First-principles data

Compound  Symmetry  Functional  Enthalpy of formation [eV atom⁻¹]
Cu₂H₂Pd  P3̄m1  DFT (r2SCAN)  0.09
AlCu₂Mg  P6₃/mmc  DFT (r2SCAN)  -0.19
As₂H₄KNa  C2  r2SCAN+rVV10  -0.25
Sr2AcGa2N3  I4/mmm  DFT (r2SCAN)  -0.86
CaH₆IrRb  F4̄3m  DFT (PBEsol)  -0.49
Ca₄Mn₃O₁₀  Pbca  r2SCAN+U  -2.64
DyF₆In₂Li  R3m  DFT (r2SCAN)  -3.05
Zn2ScSbO6  R3  DFT (r2SCAN)  -2.18